Simulation summary

When BaLaPtTe₃ (barium lanthanum platinum telluride) in Cmcm, #63 is calculated with DFT-HSE06, the calculated band gap with spin-orbit coupling is 0.00 eV.
We ran DFT-r2SCAN on Er2Ni2Sn in P4/mbm (remark: 4f levels left out) and found that its calculated band gap with spin-orbit coupling is 0.00 eV.